According to r2SCAN on HSE06 geometries, the Hf(Si)–V(O) pair in α-quartz silicon dioxide (charge -1, spin 1/2, about C1 symmetry, nucleus: O with 2 Si at 1.60 to 1.62 Å, 3.58 Å from the atom with the most spin) (remark: a lower, rearranged state exists; in a test radical the isotropic part was over 25% off the all-electron value) has an isotropic ¹⁷O hyperfine constant A_iso of -14.7 MHz and a ¹⁷O anisotropic hfi parameter (A∥ − a)/2 of -1.22 MHz.